DFT results

At the r2SCAN meta-GGA level, Ti₃PdPt₂ZnIn₂ [Amm2] shows a volume dependence of the magnetic moment, ∂ln m/∂ln V of -0.27 and a B of 143 GPa. According to r²SCAN+rVV10, yttrium bismuth antimonide (Y₈BiSb₅) [I-4] has a volume dependence of the magnetic moment, ∂ln m/∂ln V of 1.83 and a B of 67.8 GPa.